First-principles data

Q: What does r2SCAN+rVV10 give for KLuSnO4 (space group Pnma)?
A: The formation enthalpy is -2.63 eV/atom.

Q: What does r2SCAN, against HSE06's band edges give for interstitial hydrogen in CuCl-IV?
A: The deepest defect level measured from the nearest band edge is 0.49 eV, the donor CTL below the CB minimum is 1.79 eV and the interstitial hydrogen acceptor energy EA − EV is 1.69 eV.

Task: estimate the r2SCAN+rVV10 result for Ba₂TeI₂ (space group P-3m1).
Answer: theoretical band-gap energy 2.84 eV

Task: estimate the DFT (r2SCAN) result for Pb₂ZnTeO₆ (space group R-3).
Answer: mass density 9.07 g/cc, formation energy with respect to competing phases 33 meV/atom and E_coh per atom 3.94 eV/atom

Q: What does r2SCAN+rVV10 give for LiTiON (space group P-3m1)?
A: The cell volume per atom is 9.8 Å^3/atom.

Q: What does VASP (PBEsol) give for Cu₂O:Mg ([Mg] = 10^15 cm⁻³, growth temperature 650 °C, anion share 0) (remark: in holes, at the solubility limit)?
A: The base-10 logarithm of the doping limit per cm³ is 19.69.

Q: What does our DFT code (r2SCAN) give for GaAs, doped with 10^19.35 cm⁻³ Be, grown at 600 °C with anion share 0.7?
A: The decimal logarithm of the hole number density per cubic centimetre is 19.35, the acceptor level EA is 0.0202 eV, the common logarithm of the compensating charge per cubic centimetre is 13.05 and the chemical-potential supersaturation is -0.385 eV.

Task: estimate the r2SCAN+D4 result for Bi2ThO4Se (space group P4/mmm).
Answer: formation enthalpy -2.24 eV/atom

Q: What does DFT (r2SCAN) give for Tb₂ThNi₂ (space group C2/m)?
A: The mass density is 9.50 g/cc, the formation energy with respect to competing phases is 11 meV/atom and the total DOS at the Fermi energy is 0.74 per eV per atom.

Task: estimate the DFT (PBE) result for the Si–Si dimer with NC on the left atom and H on the right.
Answer: destabilisation due to strain and steric congestion 0.10 eV per dimer

Task: estimate the DFT (r2SCAN) result for YWN₃ (space group Ima2).
Answer: magnetization M 0.00 μB/atom

Q: What does r2SCAN+rVV10 give for Na3ScBr6 (space group P21/c)?
A: The formation enthalpy is -1.85 eV/atom.

Task: estimate the HSE06, with the vacuum from r2SCAN+rVV10 result for a (010)-oriented surface of Tl₂Cu₂SiS₄ (space group Ccce).
Answer: HSE06 ionisation potential (IP) 4.09 eV and electron affinity χ of the lowest-energy surface calculated with HSE06 2.38 eV

Task: estimate the DFT (r2SCAN) result for Ca₄SiN₄ (space group P2₁/c).
Answer: mass density 3.04 g/cc, formation energy with respect to competing phases -8 meV/atom and E_coh per atom 4.83 eV/atom

Q: What does DFT (r2SCAN) give for Pb₄OF₆ (space group P-43m)?
A: The formation enthalpy is -2.30 eV/atom.

Task: estimate the HSE (33% exact exchange) defect energies in mass action result for GaP:Be ([Be] = 10^15.6 cm⁻³, growth temperature 750 °C, anion share 0).
Answer: decimal logarithm of the hole number density per cubic centimetre 15.60

Q: What does DFT (r2SCAN) give for UAu₂Pb (space group P4/mmm)?
A: The formation enthalpy is -0.24 eV/atom.

Q: What does r2SCAN+D4 give for Cd₃(OH)₆·2H₂O (space group P-1)?
A: The magnetization M is 0.00 μB/atom.

Q: What does optB86b-vdW give for CdI2-type ZrTe₂?
A: The mass density is 6.45 g/cc and the total DOS at the Fermi energy is 0.33 per eV per atom.
Experimentally, it has a density of 6.38 g/cm³.

Q: What does DFT (PBE) give for a Σ5(310) Ni boundary containing B and Nb solutes?
A: The W_sep is 4.47 J/m^2, the segregation energy E_seg is -1.22 eV per solute, the grain boundary embrittling potency is -0.553 eV per solute and the segregation energy ΔE_seg for the least favourably bound solute atom is -0.952 eV.

Task: estimate the HSE with spin-orbit coupling, exact exchange interpolated by composition result for InAs with +1.2% applied strain.
Answer: min(ΔEΓX, ΔEΓL) 1.20 eV

Q: What does DFT (r2SCAN) give for HfSn2O4 (space group P42/mbc)?
A: The mass density is 6.62 g/cc and the E_coh per atom is 5.82 eV/atom.

Task: estimate the hybrid DFT (HSE06) result for BaCN₂ (space group Pnnm).
Answer: theoretical band-gap energy 4.76 eV

Q: What does DFT (r2SCAN) give for Ag2S (space group Cmcm)?
A: The mass density is 6.73 g/cc, the formation energy with respect to competing phases is -46 meV/atom and the E_coh per atom is 3.02 eV/atom.
In the lab, Ag2S (P21/c) shows a cohesive energy of 3.03 eV per atom (heats of formation). In the lab, Ag2S (argentite/acanthite) shows a density of 7.3 g/cm³.

Q: What does DFT (r2SCAN) give for LuRe₂BC (space group Cmcm)?
A: The mass density is 14.38 g/cc, the formation energy with respect to competing phases is -6 meV/atom, the E_coh per atom is 7.02 eV/atom and the total DOS at the Fermi energy is 0.30 per eV per atom.

Q: What does r2SCAN+rVV10 give for a (311)-oriented surface of Zr₂ReTc (space group Fm-3m) (same facet, different termination)?
A: The surface formation energy is 2.68 J/m^2.

Q: What does our DFT code (PBEsol) give for Si: the Si(001) surface with 1 B and 3 Ge added, and 1 Si removed, structure 6c5312?
A: The net change in energy since the start is -0.24 eV.

Q: What does DFT (r2SCAN) give for Ta2B (space group Cmcm)?
A: The magnetization M is 0.00 μB/atom.

Q: What does RPBE give for the (101) surface of Re2P (space group Pnma)?
A: The activation barrier Ea for NH₃(ads) dissociation calculated with the RPBE functional is 1.27 eV, the dissociative adsorption barrier of gas-phase NH₃ (RPBE) is 0.44 eV, the RPBE dissociative adsorption energy of NH₃ (adjacent fragments) is -0.91 eV, the ETS for NH₃ dissociation in RPBE is 0.44 eV and the DFT-RPBE adsorption energy Ead of molecularly adsorbed NH₃ is -0.83 eV.

Task: estimate the r2SCAN+rVV10 result for the (001) surface of BeW2S7 (space group C2).
Answer: surface formation energy 0.08 J/m^2

Task: estimate the DFT (r2SCAN) result for F|Si2Ge2|H at −2.6% strain with 15×10¹² electrons per cm².
Answer: electric-field-induced band gap shift -128 meV

Q: What does r2SCAN+rVV10 give for CuSc₂PTe₂ (space group R3m)?
A: The cell volume per atom is 23.0 Å^3/atom.